Calculated properties

With rev-vdW-DF2, we obtain for W2TiS2Se4 [P3m1, trigonal] a density of states within about 0.2 eV of the Fermi energy of 0.291 states/eV per atom.

Calculations on the molybdenum sulfide MoS2 [R-3m, rhombohedral] with DFT-HSE06 yield a density of states within about 0.2 eV of the Fermi energy of 0.355 states/eV per atom and an average electron speed at the Fermi level of 4.181 10⁵ m/s.

Calculations on the Nb-Cu compound Nb9Cu [Cmmm, orthorhombic] with DFT-r2SCAN yield a density of states within about 0.2 eV of the Fermi energy of 1.105 states/eV per atom.

With SCAN+rVV10, we obtain for the V-Ag compound V8Ag [I4/mmm, tetragonal] a density of states within about 0.2 eV of the Fermi energy of 1.034 states/eV per atom.

Calculations on the titanium selenide TiSe2 [R-3m, rhombohedral] (+2.4% (0001) biaxial strain, out-of-plane dimension fixed) with rev-vdW-DF2 (remark: doubtful: the average over energy may be far from the value at the Fermi level itself, and can even change the other way) yield a density of states within about 0.2 eV of the Fermi energy of 0.292 states/eV per atom.

Calculations on Cu3In [Pmmn] with DFT-r2SCAN yield a density of states within about 0.2 eV of the Fermi energy of 0.325 states/eV per atom.

Calculations on TiSe3 [Cmcm] with GFN1-xTB (tight binding) yield a density of states within about 0.2 eV of the Fermi energy of 0.236 states/eV per atom.

With BLYP, we obtain for the sodium manganese arsenide NaMnAs [P4/nmm, tetragonal] (external pressure of 4.5 GPa) a density of states within about 0.2 eV of the Fermi energy of 0.759 states/eV per atom, a spin polarization ratio near the Fermi energy of -20.97 % and a maximum spin magnetic moment on a single atom of 2.150 Bohr magnetons. In experiments on NaMnAs (PbFCl type, P4/nmm) at ambient pressure, the ordered moment is 4.01 μB (for Mn, extrapolated to 0 K).